* hydroxyl-covered β-Ga2O3(010) (5.8 bridging and 5.8 terminal OH/nm²) after OH-to-F ligand exchange at 11.6 sites/nm², removal of one surface atom as GaF3(g), 1.37 nm² surface cell: r2SCAN+rVV10 (remark: not checked against measurements; a rebuilt layer, which a real surface needn't reach; an upper bound) energy of removal at the most favourable site found, using surface ligands where any are needed 5.27 eV